the reaction CH3O* → CH3* + O* on Ni/Si-terminated NiSi(111) / r²SCAN+rVV10//rev-vdW-DF2 (remark: not checked against measurements) / ΔE of reaction with adsorbates at infinite separation -1.55 eV
clean Ru(0001), reaction CoCp(CO)2 → C7H4CoO2* + H* (by C-H scission; CoCp(CO)2 = dicarbonyl(cyclopentadienyl)cobalt) at a full inhibitor layer of butanethiol (bound by BuSH → C4H9S* + ½ H2; 5.7 per nm²), less one molecule per cell,, 1.57 nm² cell, gas at 10 Pa / transition-state theory on r²SCAN+rVV10 (remark: not checked against measurements; assumes that the H is carried off; with estimated vibrations) / log10(net TOF / s⁻¹) at 150 °C, without competing reactions -2.4 / log10(net TOF / s⁻¹) at 250 °C, without competing reactions -2.3 / log10(net TOF / s⁻¹) at 350 °C, without competing reactions -2.1
gaseous NbMe5, name: pentamethylniobium / ωB97M-V without VV10//ωB97X-D3(BJ) (remark: not checked against measurements) / mean electronic polarisability at zero frequency 17.8 Å³
interstitial H in a non-crystalline In-Ga-Zn mixed oxide (In:Ga:Zn = 3:1:1 by moles of metal), mean over sites, Fermi level at the conduction band minimum, against ½H2 / HISS (remark: a learned potential made the glass; not checked against measurements; some of its traps are shallow in r2SCAN, and may ionise in a larger cell) / E_form, charge state -1 0.64 eV